Calculated properties

Crystal; System; Method; Remark; Result
freestanding HfO₂ membrane with (101) faces and 8 cation layers, derived from the polar oIII polymorph (Pca2_1); polar direction c, strained +1.5% along both in-plane directions, compensating ions added per 37 Å² cell: 1 OH⁻ on the positive side, 1 H⁺ on the negative side; r2SCAN+rVV10; not checked against measurements; "average Bader charge per cation in cation layer 7 from the P+ surface 2.66 e; average Bader charge per cation in cation layer 8 from the P+ surface 2.60 e"
gaseous Mo(OSiH2OSiH2OH)(OH)Cl4; -; ωB97X-D3(BJ); -; net dipole moment 4.31 D
gas-phase reaction Ti(iPr)Cl3 → TiCl3 + iPr; -; CCSD(T)//PBE0-D3(BJ); -; reaction enthalpy for bond cleavage at 298 K 214.6 kJ mol⁻¹
gaseous InH(NH2); name: amidohydridoindium; ωB97M-V without VV10//ωB97X-D3(BJ); -; net dipole moment 0.68 D
interstitial N at the coincidence interface of Si-terminated NiSi2(111) with Ti-terminated TiN(111); one solute atom per 0.88 nm², matched at 7:12 surface cells, rotated by 10.9°, TiN strained by -2.8% and -2.8%; DFT-PBEsol; "the same calculation in r2SCAN missed its lab check; an idealized interface, with no sites tried inside the TiN; the conductor would break within itself first"; ΔW_sep per solute atom (Rice-Wang), solute on the TiN fracture surface, negative for embrittlement -1.74 eV
clean TiN(100); "reaction [C4H12NSi]* + Hf(NMe2)4 → NMe2* + [C4H12NSi]Hf(NMe2)3* (Hf(NMe2)4 = tetrakis(dimethylamido)hafnium) at a full inhibitor layer of bis(dimethylamino)dimethylsilane (bound by SiMe2(NMe2)2 → SiC4H12N* + C2H6N*; 1.1 per nm²), less one molecule per cell,, in-plane cell area 1.78 nm², pressure of the gas 10 Pa"; transition-state theory on rev-vdW-DF2//r2SCAN+rVV10; "not checked against measurements; from a constrained structure, not a true saddle; its electronic state is in doubt; the final products' energy is unknown; with estimated vibrations"; "base-10 logarithm of the per-site net rate in s⁻¹ at 150 °C, assuming no competing reactions -45.1; base-10 logarithm of the per-site net rate in s⁻¹ at 250 °C, assuming no competing reactions -34.0; base-10 logarithm of the per-site net rate in s⁻¹ at 350 °C, assuming no competing reactions -26.5"
bare ruthenium(0001); "reaction HfCp(NMe2)3 → C11H22HfN3* + H* (by C-H scission; HfCp(NMe2)3 = (cyclopentadienyl)tris(dimethylamido)hafnium) at a full inhibitor layer of trimethoxy(propyl)silane (bound by Si(nPr)(OMe)3 → SiC6H15O3* + ½ H2; 1.9 per nm²), less one molecule per cell,, in-plane cell area 1.57 nm², pressure of the gas 10 Pa"; transition-state theory on r2SCAN+rVV10; "not checked against measurements; assumes that the H is carried off; with estimated vibrations"; "base-10 logarithm of the per-site net rate in s⁻¹ at 150 °C, assuming no competing reactions 4.1; base-10 logarithm of the per-site net rate in s⁻¹ at 250 °C, assuming no competing reactions 4.1; base-10 logarithm of the per-site net rate in s⁻¹ at 350 °C, assuming no competing reactions 4.0"
the gas-phase dissociative electron attachment e⁻ + MeOCH2CH2OMe → CH3OCH2CH2⁻ (as loosely held pieces) + OCH3; parent molecule: 1,2-dimethoxyethane; ωB97M-V//ωB97X-D3(BJ); not checked against measurements; 0 K thermochemical limit for the reaction 2.47 eV
InGaZnO₄ in the amorphous state; "O atom (bonded to 1 Ga and 3 Zn; 2.91 Å from the defect) at interstitial H (charge -1; as a hydroxyl; nearest metals Zn at 2.2 Å, Ga at 2.2 Å, Ga at 2.6 Å, Zn at 2.8 Å and In at 3.1 Å)"; DFT-r2SCAN; "not checked against measurements; a learned potential made the glass; metals trap two of the electrons, and in HSE06 such forms are almost never as stable as charge +1; includes a lasting rearrangement of the glass; without the cell's charged background, about 0.2 eV higher per unit of positive charge; with the core hole its sign may differ"; "initial-state chemical shift of the O 1s binding energy from its mean in the defect-free film 0.32 eV; defect-induced initial-state shift in the O 1s binding energy of the same atom 0.06 eV"
initially bare α-quartz SiO2(0001), closed by siloxane bridges, after adsorbing 3.5 HCl per nm²; 1.44 nm² cell; r2SCAN+rVV10; a rebuilt layer, which a real surface needn't reach; "pre-modification mean Bader charge of surface O that becomes bonded to 1 added H -1.67 e; mean Bader charge of surface O bonded to 1 added H, after modification -1.46 e; average initial length of the O–Si back bonds left unbroken by the modification, for surface O atoms that bond to 1 added H 1.609 angstrom; final mean length of surviving O–Si back bonds at surface O coordinated by 1 added H 1.609 angstrom"
a free-standing (011) film of 8 cation layers cut from polar orthorhombic (Pca21) ZrO2; polar axis c, with 1 × (3 O replaced by 2 N) on each face per 38 Å² cell; PBEsol on r2SCAN+rVV10 geometries; "not checked against measurements; it may have no barrier to the lower form; only metastable"; vacuum level (VL) offset of the +P face with respect to the −P face -0.88 eV
elementary step CH₂CH* + * → C₂H₂* + H* on tetragonal WSi₂(112) with Si termination; -; harmonic transition-state theory on r2SCAN+rVV10//rev-vdW-DF2; the same calculation in rev-vdW-DF2 missed its lab check on barriers; "200 °C forward rate constant, log10(k/s⁻¹) -2.4; 300 °C forward rate constant, log10(k/s⁻¹) 0.2; 400 °C forward rate constant, log10(k/s⁻¹) 2.1; log₁₀(k_−1/s⁻¹), reverse step, per site with θ = 1 for each reacting adsorbate, T = 300 °C -1.8"
amorphous In-Ga-Zn oxide (In:Ga:Zn = 10:1:1); "Zn atom (bonded to 5 O; 2.29 Å from the defect) at interstitial H (charge -1; as a hydroxyl; nearest metals Zn at 2.3 Å, Ga at 2.4 Å, In at 2.6 Å, In at 2.6 Å and In at 2.9 Å)"; LAK on r2SCAN geometries; "such values missed their lab check; a learned potential made the glass; it may ionize in a larger cell; metals trap two of the electrons, and in HSE06 such forms are almost never as stable as charge +1; includes a lasting rearrangement of the glass"; C_Q (e²qQ/h) of ⁶⁷Zn -28.7 MHz
wurtzite-structure Ga₀.₇₅Sc₀.₂₅N with 16.7% of its cation sites occupied by Gd; 0 GPa, Ga₂₈Sc₁₂Gd₈N₄₈ quasirandom supercell, single configuration, one polar domain; DFT-PBEsol; not checked against measurements; "e33 2.14 C/m²; e31 -0.57 C/m²; e15 -0.28 C/m²; e31,eff of a substrate-clamped thin film -1.92 C/m²"
clean anatase TiO₂(101) surface; etch step SF4(g) → F (on 1 Ti) + SF3 (on 1 O) (SF4 breaking its S-F bond), cell area 1.16 nm²; r2SCAN+rVV10; charges from the smooth valence density; total Bader charge of the gas-derived atoms in the adsorbed product state -0.08 e
zircon-type HfSiO₄; lanthanum substitutional on hafnium (La_Hf), ground-state structure at each charge state q; DD-r2SCAN; not checked against measurements; relaxation volume in charge state 0 18.6 Å3